Computed values

| compound | symmetry | theory | result |
|---|---|---|---|
| MnZn6Ga2 | C2/m | DFT (r2SCAN) | mean Mn Bader volume 13.1 Å3; mean Zn Bader volume 14.3 Å3; mean Ga Bader volume 16.3 Å3 |
| SrCu2P2 | P4/nmm | DFT (r2SCAN) | mean Sr Bader volume 16.8 Å3; mean Cu Bader volume 13.1 Å3; mean P Bader volume 20.4 Å3 |
| Pb$_{9}$O$_{4}$Br$_{10}$ | P4/n, tetragonal | r2SCAN+rVV10 | mean Pb Bader volume 25.4 Å3; mean O Bader volume 13.1 Å3; mean Br Bader volume 34.4 Å3 |
| YAuIn$_{5}$ | P4/mmm, tetragonal | DFT (r2SCAN) | mean Y Bader volume 17.3 Å3; mean Au Bader volume 25.4 Å3; mean In Bader volume 25.6 Å3 |
| Ca$_{2}$In$_{8}$Ga | P4/mmm, tetragonal | DFT (r2SCAN) | mean Ca Bader volume 14.8 Å3; mean In Bader volume 29.3 Å3; mean Ga Bader volume 20.6 Å3 |
| LaY$_{2}$ZrN$_{4}$ | P2/m, monoclinic | DFT (r2SCAN) | mean La Bader volume 17.9 Å3; mean Y Bader volume 13.4 Å3; mean Zr Bader volume 12.3 Å3; mean N Bader volume 15.3 Å3 |
| Nb$_{8}$Co$_{2}$PdSb$_{4}$ | I$\bar{4}$2m, tetragonal | DFT (r2SCAN) | mean Nb Bader volume 15.8 Å3; mean Co Bader volume 13.7 Å3; mean Pd Bader volume 20.4 Å3; mean Sb Bader volume 24.5 Å3 |
| LaHo$_{2}$TaO$_{7}$ | Cmcm, orthorhombic | DFT (r2SCAN) | mean La Bader volume 17.9 Å3; mean Ho Bader volume 13.0 Å3; mean Ta Bader volume 9.0 Å3; mean O Bader volume 13.8 Å3 |
| Pb$_{2}$YNpO$_{6}$ | P2$_{1}$/c, monoclinic | r2SCAN+U | mean Pb Bader volume 22.0 Å3; mean Y Bader volume 12.5 Å3; mean Np Bader volume 15.0 Å3; mean O Bader volume 14.5 Å3 |
| C$_{18}$H$_{8}$O$_{2}$S$_{2}$ | P2$_{1}$/c, monoclinic | r2SCAN+rVV10 | mean C Bader volume 10.0 Å3; mean H Bader volume 5.7 Å3; mean O Bader volume 16.1 Å3; mean S Bader volume 24.2 Å3 |
| C7H12N2O6 | P21 | r2SCAN+rVV10 | mean C Bader volume 7.4 Å3; mean H Bader volume 3.6 Å3; mean O Bader volume 17.5 Å3; mean N Bader volume 15.3 Å3 |
| Hf$_{2}$V$_{3}$Ir | R$\bar{3}$m, rhombohedral | DFT (r2SCAN) | mean Hf Bader volume 14.9 Å3; mean V Bader volume 13.9 Å3; mean Ir Bader volume 25.4 Å3 |
| VMoB$_{3}$ | Cmcm, orthorhombic | DFT (r2SCAN) | mean V Bader volume 8.9 Å3; mean Mo Bader volume 11.3 Å3; mean B Bader volume 7.9 Å3 |
| Ti$_{4}$GeC$_{2}$Bi | P$\bar{6}$m2, hexagonal | DFT (r2SCAN) | mean Ti Bader volume 9.8 Å3; mean Ge Bader volume 22.7 Å3; mean C Bader volume 14.0 Å3; mean Bi Bader volume 27.1 Å3 |
| La$_{3}$PTe$_{2}$ | P$\bar{3}$m1, trigonal | r2SCAN+rVV10 | mean La Bader volume 23.9 Å3; mean P Bader volume 33.4 Å3; mean Te Bader volume 42.1 Å3 |
| Pd$_{4}$PtAu$_{5}$ | P$\bar{1}$, triclinic | DFT (r2SCAN) | mean Pd Bader volume 15.0 Å3; mean Pt Bader volume 17.1 Å3; mean Au Bader volume 17.0 Å3 |
| Zr$_{5}$GaSi$_{3}$ | P6$_{3}$/mcm, hexagonal | DFT (r2SCAN) | mean Zr Bader volume 15.3 Å3; mean Ga Bader volume 18.6 Å3; mean Si Bader volume 23.8 Å3 |
| Ti5Si4 | Pnma | DFT (r2SCAN) | mean Ti Bader volume 10.7 Å3; mean Si Bader volume 20.6 Å3 |
| RhPd3 | Pm-3m | DFT (r2SCAN) | mean Rh Bader volume 14.9 Å3; mean Pd Bader volume 14.7 Å3 |
| Ta$_{2}$V$_{2}$AuC$_{3}$ | P6$_{3}$/mmc, hexagonal | DFT (r2SCAN) | mean Ta Bader volume 10.5 Å3; mean V Bader volume 9.3 Å3; mean Au Bader volume 22.1 Å3; mean C Bader volume 11.2 Å3 |
| C$_{16}$H$_{12}$N$_{4}$O$_{22}$Rb$_{2}$U | P$\bar{1}$, triclinic | r2SCAN+U | mean Rb Bader volume 27.2 Å3; mean U Bader volume 14.9 Å3; mean C Bader volume 6.2 Å3; mean O Bader volume 17.6 Å3; mean N Bader volume 14.2 Å3; mean H Bader volume 1.7 Å3 |
| SrCaN | C2/m, monoclinic | r2SCAN+rVV10 | mean Sr Bader volume 26.9 Å3; mean Ca Bader volume 30.2 Å3; mean N Bader volume 22.4 Å3 |
| Sc3PtC | Imma | DFT (r2SCAN) | mean Sc Bader volume 11.0 Å3; mean Pt Bader volume 36.4 Å3; mean C Bader volume 17.5 Å3 |
| Tl$_{2}$CeSb$_{2}$S$_{6}$ | C2/m, monoclinic | r2SCAN+rVV10 | mean Tl Bader volume 31.2 Å3; mean Ce Bader volume 18.7 Å3; mean Sb Bader volume 20.0 Å3; mean S Bader volume 29.7 Å3 |